Calculated properties

Q: What does r2SCAN+rVV10 give for orthorhombic ScNiSi3 in Cmmm, No. 65?
A: The magnetic moment per atom is 0.00 Bohr magnetons per atom.

Q: What does DFT (r2SCAN) give for monoclinic Sr2Au3Hg in Cm, No. 8?
A: The magnetic moment per atom is 0.00 Bohr magnetons per atom.

Q: What does r2SCAN+rVV10 give for SrTa2Cl12 in P4/nbm?
A: The magnetic moment per atom is 0.00 Bohr magnetons per atom.

Task: estimate the DFT (r2SCAN) result for CaSmCuNiO6 in R3 (remark: 4f moments left out).
Answer: magnetic moment per atom 0.00 Bohr magnetons per atom

Q: What does DFT (r2SCAN) give for KAlTiO4 in P63?
A: The magnetic moment per atom is 0.00 Bohr magnetons per atom.

Q: What does DFT (r2SCAN) give for BiPa2O2 in I4/mmm?
A: The magnetic moment per atom is 0.60 Bohr magnetons per atom.

Task: estimate the DFT (r2SCAN) result for Ag7BiO8 in Fm-3m.
Answer: magnetic moment per atom 0.00 Bohr magnetons per atom

Task: estimate the r2SCAN+rVV10 result for orthorhombic GaF2 in Pmma, No. 51.
Answer: magnetic moment per atom 0.00 Bohr magnetons per atom

Q: What does DFT-PBEsol give for cubic U3Fe3Sb4 in I-43d, No. 220 (remark: the magnetic order is undecided)?
A: The magnetic moment per atom is 0.01 Bohr magnetons per atom.

Task: estimate the r2SCAN+D4 result for orthorhombic Nb2O4(TeO3) in P212121, No. 19.
Answer: magnetic moment per atom 0.00 Bohr magnetons per atom

Q: What does DFT (r2SCAN) give for HfPdAu2 in Pmn21?
A: The magnetic moment per atom is 0.00 Bohr magnetons per atom.

Q: What does r2SCAN+rVV10 give for monoclinic LiAl2Se3I in Cm, No. 8?
A: The magnetic moment per atom is 0.00 Bohr magnetons per atom.

Q: What does optB86b-vdW give for rhombohedral InSnCl3 in R-3, No. 148?
A: The magnetic moment per atom is 0.00 Bohr magnetons per atom.

Q: What does r2SCAN+rVV10 give for rhombohedral Pd3Sb4S4 in R3, No. 146?
A: The magnetic moment per atom is 0.00 Bohr magnetons per atom.

Q: What does r2SCAN+rVV10 give for tetragonal Rb3TaO4 in I-42m, No. 121?
A: The magnetic moment per atom is 0.00 Bohr magnetons per atom.

Q: What does DFT (r2SCAN) give for monoclinic NbOCl3·H2O in P21/c, No. 14?
A: The magnetic moment per atom is 0.00 Bohr magnetons per atom.

Q: What does DFT (r2SCAN) give for monoclinic CaReH8 in Cm, No. 8?
A: The magnetic moment per atom is 0.00 Bohr magnetons per atom.

Task: estimate the DFT (r2SCAN) result for hexagonal ScNi4B in P6/mmm, No. 191.
Answer: magnetic moment per atom 0.00 Bohr magnetons per atom

Q: What does DFT (r2SCAN) give for epsilon-Fe2N-type tungsten semicarbide?
A: The magnetic moment per atom is 0.00 Bohr magnetons per atom.

Task: estimate the r2SCAN+rVV10 result for tetragonal Na4ZnPCl3 in P4/nmm, No. 129.
Answer: magnetic moment per atom 0.00 Bohr magnetons per atom

Task: estimate the r2SCAN+rVV10 result for rhombohedral AsTeI in R3m, No. 160.
Answer: magnetic moment per atom 0.00 Bohr magnetons per atom

Task: estimate the DFT (r2SCAN) result for KSCl5 in P1.
Answer: magnetic moment per atom 0.00 Bohr magnetons per atom

Task: estimate the r2SCAN+rVV10 result for tetragonal germanium monoarsenide.
Answer: magnetic moment per atom 0.00 Bohr magnetons per atom

Q: What does DFT (r2SCAN) give for Ti2Cu in I4/mmm?
A: The magnetic moment per atom is 0.00 Bohr magnetons per atom.

Task: estimate the r2SCAN+rVV10 result for TlLu(SO4)2 in P-3.
Answer: magnetic moment per atom 0.00 Bohr magnetons per atom

Task: estimate the r2SCAN+rVV10 result for Li2VO2N in Imm2.
Answer: magnetic moment per atom 0.00 Bohr magnetons per atom

Q: What does vdW-DF-cx give for Ga3AlSe4 in P3m1?
A: The magnetic moment per atom is 0.00 Bohr magnetons per atom.

Q: What does DFT (r2SCAN) give for monoclinic Li2NiO3 in C2/m, No. 12?
A: The magnetic moment per atom is 0.00 Bohr magnetons per atom.

Task: estimate the DFT (r2SCAN) result for hexagonal KBaHg2Sn2 in P-6m2, No. 187.
Answer: magnetic moment per atom 0.00 Bohr magnetons per atom

Task: estimate the DFT (r2SCAN) result for tetragonal LaBiOSe2 in P4/nmm, No. 129.
Answer: magnetic moment per atom 0.00 Bohr magnetons per atom

Task: estimate the r2SCAN+rVV10 result for tetragonal CsLiCl2 in P4/nmm, No. 129.
Answer: magnetic moment per atom 0.00 Bohr magnetons per atom

Q: What does r2SCAN+rVV10 give for orthorhombic KNaCl2 in Imma, No. 74?
A: The magnetic moment per atom is 0.00 Bohr magnetons per atom.